First-principles data

At the HSE06 (relaxed in HSE06) level, fluorine interstitial (F_i) in amorphous In-Zn oxide with In:Zn = 2:1 (site occupied as fluoride at defect charge -1, F lying 2.04 Å from one Zn and 2.21 and 2.54 Å from two In cations, electron chemical potential at the CBM, ½F2 reference state) (remark: a learned potential made the glass; not checked against measurements; one site in one model) shows a defect formation energy, q = -1 of -2.40 eV.